We ran r2SCAN+rVV10 on a MoO$_{2}$(10$\bar{1}$) [P2$_{1}$/c]/InAs(110) [F$\bar{4}$3m] junction (remark: this method failed a lab check: work of separation) and found that its interface separation energy is 0.731 J m⁻².

When F-43m TiCoSb(110) on P3121 B2O3(01-11) is calculated with r2SCAN+rVV10, the interface separation energy is 0.443 J m⁻², the shortest interatomic distance across the interface is 2.00 Å and the interface dipole Δ is -0.521 eV.

When P63/mmc Mg(0001) on P63mc MoN(11-20) is calculated with r2SCAN+rVV10, the interface separation energy is 2.25 J m⁻², the shortest interatomic distance across the interface is 2.12 Å and the work function of Mg minus that of MoN is -0.250 eV.

When a PtTe$_{2}$(0001) [P$\bar{3}$m1]/Cu(110) [Fm$\bar{3}$m] junction is calculated with r2SCAN+rVV10, the interface separation energy is 1.54 J m⁻², the shortest interatomic distance across the interface is 2.58 Å and the work function of PtTe$_{2}$ minus that of Cu is -0.0414 eV.

When P-4m2 InGaSb2(100) [zincblende (110)] on Cmcm SnSe(010) is calculated with r2SCAN+rVV10, the interface separation energy is 0.385 J m⁻², the shortest interatomic distance across the interface is 3.18 Å and the interface dipole Δ is 0.248 eV.

We ran r2SCAN+rVV10 on a Mg$_{3}$NF$_{3}$(100) [Pm$\bar{3}$m]/CsPbCl$_{3}$(100) [Pm$\bar{3}$m] junction and found that its interface separation energy is 0.800 J m⁻², its shortest interatomic distance across the interface is 2.58 Å and its interface dipole Δ is -0.393 eV.

When Fm-3m Al(100) on P2/c GdTaO4(010) is calculated with r2SCAN+rVV10 (remark: this method failed a lab check: work of separation), the interface separation energy is 0.644 J m⁻².

When a LaPt$_{2}$(100) [Fd$\bar{3}$m]/Bi(0001) [R$\bar{3}$m] junction is calculated with r2SCAN+rVV10, the interface separation energy is 1.53 J m⁻², the shortest interatomic distance across the interface is 2.71 Å and the work function of LaPt$_{2}$ minus that of Bi is -1.72 eV.

We ran r2SCAN+rVV10 on an Au(111) [Fm$\bar{3}$m]/Mg$_{4}$Nb$_{2}$O$_{9}$(0001) [P$\bar{3}$c1] junction (remark: this method failed a lab check: work of separation) and found that its interface separation energy is 0.842 J m⁻².

We ran r2SCAN+rVV10 on a TlCl(100) [Pm$\bar{3}$m]/Cu$_{2}$ZnSnS$_{4}$(100) [I$\bar{4}$] junction and found that its interface separation energy is 0.360 J m⁻², its shortest interatomic distance across the interface is 2.45 Å and its interface dipole Δ is -1.12 eV.

When R-3 MgTiO3(0001) on P63mc CdSe(0001)B, fit 2 is calculated with r2SCAN+rVV10, the interface separation energy is 1.01 J m⁻², the shortest interatomic distance across the interface is 2.28 Å and the interface dipole Δ is -0.273 eV.

When a MoO$_{2}$(101) [P4$_{2}$/mnm]/TaB(111) [Cmcm] junction is calculated with r2SCAN+rVV10, the interface separation energy is 3.56 J m⁻² and the shortest interatomic distance across the interface is 1.50 Å.